Calculations on GeSi6C7 (space group R3m) with r2SCAN meta-GGA yield an electron band mass of 0.41 m_0. Calculations on In2BNAs2 (space group P3m1) with r2SCAN meta-GGA yield a crystallographic density Dx of 5.873 g/cc, a mean NN distance of 2.100 Å, an a-axis lattice constant of 3.731 Å, a lattice parameter c of 9.481 Å and an average distance from the B site to its first coordination shell of 1.498 Å. Calculations on Ni2B (space group I4/mcm, No. 140) ((001) in-plane biaxial strain of +2%, no out-of-plane cell relaxation) with r2SCAN meta-GGA yield a mean NN distance of 2.132 Å, a d_min(B–first shell) of 2.107 Å and a d_max from B to its first coordination shell of 2.145 Å. Calculations on CuNiIr (space group I4mm, No. 107) with HSE06 hybrid DFT (remark: without LO-TO splitting) yield a top zone-centre optical mode of 262 cm⁻¹. With HSE06 hybrid DFT, we obtain for BaLuTe2 (space group P4/mmm) (on the lattice of BaLaTe2) a computed VBM–CBM gap of 0.00 eV. With PET-OMAD-S (machine-learned potential), we obtain for Li3BrICl (space group Cc, No. 9) (-1.5% (100) biaxial strain) a volume of 24.6 Å3/atom. Calculations on Mg2Zn4TeSSe4 (space group C2/m) with DFT (PBEsol) yield a minimum optical phonon frequency ω_min at the Γ point (imaginary modes negative) of -82.70 cm⁻¹. With DFT (PBEsol), we obtain for CaYPd4Ga2 (space group P-6m2) (remark: without LO-TO splitting) a top zone-centre optical mode of 210 cm⁻¹.